1. RbMgCuTe2 in I-4m2, ε = +3% along [110], all other strain components zero: PBEsol electron effective mass m* 0.16 m_0
2. Ag3InP2O8 in C2/m, +3% isotropic strain within the (001) plane: AK13 electron effective mass m* 0.47 m_0
3. AlSnTe3 in P-31m, using the AlGeTe3 cell parameters: r²SCAN+D3(BJ) electron effective mass m* 0.37 m_0
4. WMo2S6, nanosheet: PBEsol electron effective mass m* 0.41 m_0